Calculated properties

Formula, Space group, Case, Method, Remark, Result
face-centered cubic rhodium, -, "vacancy-assisted diffusion of substitutional cobalt on rhodium sites, path: the lowest for long-range travel", DFT-r2SCAN, the same calculation in PBEsol missed its lab check, "migration volume (positive if pressure raises the barrier) 2.1 Å^3; strain derivative of the migration barrier for biaxial strain in the (111) plane (tensile positive), minimum over orientations -74 meV/%; highest slope of migration energy vs. tensile biaxial strain in the (111) plane among hop orientations -35 meV/%; lowest (signed) strain coefficient of the migration energy among orientations, under uniaxial tension along [100] -96 meV/%; max. dE_m/dε over orientations (uniaxial stress ∥ [100], tensile ε > 0) 27 meV/%"
β-silicon nitride, "P6₃/m, no. 176", "migration of the sulfur interstitial, path: the lowest for long-range travel along one line, charge -2", DFT-HSE06, a rival form or path lies close; not checked against measurements, "migration volume (positive if pressure raises the barrier) -0.1 Å^3; dE_m/dε for in-plane biaxial strain, (001) plane (ε > 0 in tension) -5 meV/%; lowest (signed) strain coefficient of the migration energy among orientations, under uniaxial tension along [100] -37 meV/%; max. dE_m/dε over orientations (uniaxial stress ∥ [100], tensile ε > 0) 30 meV/%"
cubic tantalum (Ta), "Im3̄m, no. 229", "migration of the boron interstitial, path: the lowest for long-range travel", DFT-PBEsol, this method missed its lab check, "migration volume (positive if pressure raises the barrier) 0.1 Å^3; strain derivative of the migration barrier for biaxial strain in the (110) plane (tensile positive), minimum over orientations -43 meV/%; highest slope of migration energy vs. tensile biaxial strain in the (110) plane among hop orientations 82 meV/%; lowest (signed) strain coefficient of the migration energy among orientations, under uniaxial tension along [100] -56 meV/%; max. dE_m/dε over orientations (uniaxial stress ∥ [100], tensile ε > 0) 112 meV/%"
body-centered cubic molybdenum, -, "migration of the molybdenum vacancy, path: a nearest-neighbour hop", DFT-PBEsol, this method missed its lab check, "migration volume (positive if pressure raises the barrier) -0.1 Å^3; strain derivative of the migration barrier for biaxial strain in the (110) plane (tensile positive), minimum over orientations -43 meV/%; highest slope of migration energy vs. tensile biaxial strain in the (110) plane among hop orientations 46 meV/%; dE_m/dε (uniaxial stress ∥ [100], tensile ε > 0) 1 meV/%"